a bilayer of α-In2Se3-type Al2Te3 (fourfold side down) on α-In2Se3-type Al2Te3 (fourfold side up) midway between AcBbA BaAcB and AcBbA CbBaC stacking, sites lettered from the bottom, anions in capitals by rev-vdW-DF2 in Quantum ESPRESSO on VASP's geometries (remark: not checked against measurements; sensitive to the choice of valence shells) → energy relative to AcBbA BaAcB stacking 14.90 meV per unit cell